Q: What does rev-vdW-DF2 give for the band of the antisymmetric Si-C stretch of CH3 bonded to Si (mixed with the rock of CH3 bonded to Si; skeletal bend at Si bonded to two C, N and O; one mode per cell) at the reacting site after the step O-H* + SiMe3(NMe2) → O-SiMe2(NMe2)* + CH4 on a-SiO2 (4.1 OH/nm²) (computational cell 1.5 nm² in area) (remark: one small patch, and a learned potential made the glass; the product may have lower forms)?
A: The avg. bond length (stretching bonds) is 1.861 Å.

Task: estimate the PBE0-D3(BJ)//ωB97X-D3(BJ) result for the gas-phase dissociation Ta(vinyl)F4 → TaF4 + C2H3 (remark: not checked against measurements).
Answer: bond dissociation energy at 0 K 3.32 eV

Task: estimate the RPBE//rev-vdW-DF2 result for an adlayer of atomic N on Sc/Si-terminated ScSi(010) (axes c < a < b) (1.16 nm² cell) (remark: not checked against measurements; the surface itself rearranges; lies above a mixture of thinner and denser layers in rev-vdW-DF2).
Answer: average formation energy per adsorbate at a coverage of 6.9 nm⁻², relative to gas-phase N2 -0.74 eV and average formation energy per adsorbate at a coverage of 8.6 nm⁻², relative to gas-phase N2 -0.78 eV

Task: estimate the r2SCAN with semicore states result for an O atom (bonded to 3 In and 1 Ga at 1.82 to 2.57 Å) in amorphous In-Ga oxide (In:Ga = 2:1) (defect-free, quenched sample 1) (remark: such values missed their lab check; a learned potential made the glass).
Answer: nuclear quadrupole coupling constant C_Q of ¹⁷O 4.42 MHz

Q: What does optB88-vdW//r2SCAN+rVV10 give for an inhibitor layer of N,N-dimethylaniline (bound by PhNMe2 → C8H10N* + ½ H2) on pristine W(110) (1.48 nm² of surface per supercell) (remark: r2SCAN+rVV10 missed its lab check on layers' densities and losses; its electronic state is in doubt)?
A: The reaction energy per added molecule from 2 to 2.7 per nm² is 1.08 eV.

Task: estimate the PBEsol ΔSCF on HSE06 geometries result for an O atom (bonded to 1 Al at 1.80 Å, 1 Ga at 1.83 Å and 1 In at 2.14 Å; 2.6 Å from the defect's centre; 0.4 Å into the amorphous Al2O3 from the interface) at an O vacancy with added F (charge +1; 2.3 Å into the amorphous Al2O3 from the interface) in a stack of a-Al2O3-coated a-InGaZnO4 (remark: atoms' shifts narrowly missed their lab check; one small model of the interface; the band offset between the layers probably has the wrong sign).
Answer: ΔEB(O 1s) referenced to the average line position inside the a-InGaZnO4 layer without the defect 0.73 eV, initial-state term of the O 1s XPS chemical shift, measured from the mean peak position within the amorphous InGaZnO4 layer of the model without the defect -0.01 eV and O 1s binding energy shift arising from final-state effects, relative to the average line inside the amorphous InGaZnO4 in the absence of the defect 0.74 eV

Q: What does a collision-limit estimate on PBE0-D3(BJ) give for the gas-phase reaction AuMe3(OH2) → AuMe3 + H2O (remark: not checked against measurements)?
A: The upper-bound log10 k(p→∞) at 200 °C, with k in s⁻¹ is 10.5, the upper-bound log10 k(p→∞) at 300 °C, with k in s⁻¹ is 11.6 and the upper-bound log10 k(p→∞) at 400 °C, with k in s⁻¹ is 12.3.

Q: What does HSE06 (partly with r2SCAN force constants) + T-matrix and Boltzmann transport give for N_C in diamond (C) (RTA solution at 300 K, charge-neutral centers with 1 unpaired electron, N_def = 1×10^20 cm^-3) (remark: the same calculation in r2SCAN missed its lab check; leaves out scattering by the defect's spin or reorientation; from a small supercell, whose images affect the defect strongly)?
A: The phonon frequency f_50 at 50% of the accumulated κph is 7.5 THz and the mean free path below which phonons carry 50% of the heat is 1200 nm.

Q: What does r2SCAN+rVV10 give for initially bare Al(111), after adsorbing 10.9 S per nm² (0.83 nm² cell) (remark: a rebuilt layer, which a real surface needn't reach; this method missed its lab check on level shifts)?
A: The φ is 4.55 eV and the Φ(modified) − Φ(unmodified) is 0.36 eV.

Task: estimate the RPBE ΔSCF on r2SCAN+rVV10 geometries result for a surface Mo atom (bonded to 10 Mo, and to Si of the adsorbate; 0.1 Å below the adsorbate-free surface's top heavy atom) beside reacted Si2Cl6 (split into 2 × ClSi (on Mo) and 4 × Cl (on Mo)) on bare Mo(110) surface (at a coverage of 0.89/nm²) (remark: its lab check passed, but had no case like this; other products may be lower).
Answer: molybdenum 3d5/2 electron binding energy below the Fermi level after calibration against a single experimental peak 227.58 eV and Mo 3d5/2 relative binding energy (substrate line set to zero) -0.31 eV

Q: What does r2SCAN-D4//ωB97X-D3(BJ) give for the gas-phase dissociation WF5(NHMe) → WF4(NHMe) + F (remark: not checked against measurements)?
A: The bond dissociation energy at 0 K is 4.77 eV.

Task: estimate the B2GP-PLYP-D3(BJ)//ωB97X-D3(BJ) result for the gas-phase dissociative ionization e⁻ + Cu(hfac) → Cu + hfac⁺ (rearranged) + 2 e⁻ (hfac: hexafluoroacetylacetonato) (remark: not checked against measurements).
Answer: thermodynamic energy threshold E_thr at 0 K 13.90 eV